Computed values

According to r²SCAN, Zn<sub>3</sub>Ba<sub>4</sub>Ge<sub>5</sub> [P-6m2, No. 187] has an average Bader volume of Ba of 28.7 Å3, an average Bader volume of Zn of 21.7 Å3 and an average Bader volume of Ge of 30.8 Å3.
According to r2SCAN+rVV10, Tl<sub>4</sub>AsI<sub>7</sub> [C2/m, No. 12] has an average Bader volume of Tl of 34.4 Å3, an average Bader volume of As of 17.9 Å3 and an average Bader volume of I of 45.1 Å3.
At the r2SCAN+rVV10 level, HfFr<sub>4</sub>Te<sub>4</sub> [I-42m, No. 121] shows a ΔE<sub>hull</sub> of 0.0 meV per atom, a density ρ of 5.61 g/cm³ and a DFT+SOC formation energy of -1.197 eV per atom.
According to r²SCAN, SrPd3Ge2 [Imma] has a resistivity–mean free path product along the worst axis of 25.5 ×10⁻¹⁶ Ω m².
According to r²SCAN, Zr3Ni [Cmcm] has a CIE L* of 82, an a* of -2, a colour coordinate b* of 2 and a CIE 1976 a,b chroma of 3.
At the r²SCAN level, Al<sub>2</sub>PtRhLa [P4/nmm, No. 129] shows a real part of the relative permittivity at 633 nm of -2.3 and an imaginary part of the dielectric function at 633 nm of 16.
At the r2SCAN shifted to the HSE06 gap level, Th<sub>3</sub>YO<sub>8</sub> [C2/m, No. 12] shows a n<sub>b</sub>(589 nm) of 2.22, a refractive index at 589 nm at 22° to the c axis of 2.35 and a refractive index n at 34° from [100] (λ = 589 nm) of 3.92.
At the r2SCAN+U level, NbCu<sub>6</sub>O<sub>8</sub> [F222, No. 22] shows an atomic volume of 13 Å³ per atom.